DFT results

the reactant complex of the gas-phase silylation Cu(iPr-amd) + SiH4 → Cu(SiH3) + HiPr-amd, singlet; HiPr-amd: N,N'-diisopropylacetamidine, iPr-amd: N,N'-diisopropylacetamidinate | ωB97X-D3(BJ) | Cu–N distance (bond broken in the reaction): 1.99 angstrom | MBO of the Cu–N bond that breaks in the reaction: 1.01 | H–Si distance (bond broken in the reaction): 1.63 angstrom | MBO of the H–Si bond that breaks in the reaction: 0.51 | Cu–Si separation for the bond created by the reaction: 2.33 angstrom | Cu-Si Mayer bond order (bond formed by the reaction): 0.57
gaseous Cu(nacnac)(PF3), nacnac: N,N'-dimethyl-2,4-pentanediiminato | PBE0-D3(BJ) | d(Cu-N), centre to ligand: 1.908 angstrom | d(Cu-P), centre to ligand: 2.062 angstrom | IAO net atomic charge on the central copper atom: 0.70 e | Bader charge of the central Cu atom: 0.55 e
product complex of the gas-phase protolysis Cu(iPr-amd) + HI → CuI + HiPr-amd, singlet; HiPr-amd: N,N'-diisopropylacetamidine, iPr-amd: N,N'-diisopropylacetamidinate | ωB97X-D3(BJ) | Cu–N distance (bond broken in the reaction): 1.94 angstrom | MBO of the Cu–N bond that breaks in the reaction: 0.56 | H–I distance (bond broken in the reaction): 6.20 angstrom | MBO of the H–I bond that breaks in the reaction: 0.00 | Cu–I separation for the bond created by the reaction: 2.39 angstrom | Cu-I Mayer bond order (bond formed by the reaction): 0.99
the gas-phase protolysis Cu(iPr-amd) + HCOOH → Cu(HCOO) + HiPr-amd, HiPr-amd: N,N'-diisopropylacetamidine, iPr-amd: N,N'-diisopropylacetamidinate | ωB97X-D3(BJ) | first reactant's reacting Cu–N bond length: 2.02 angstrom | Mayer bond order (MBO) of the reactive Cu–N bond in the first reactant: 0.97 | Hirshfeld charge q_Cu in reactant 1: 0.36 e | H–O bond length (reacting bond, second reactant): 0.97 angstrom | MBO of the reacting H–O bond in reactant 2: 0.95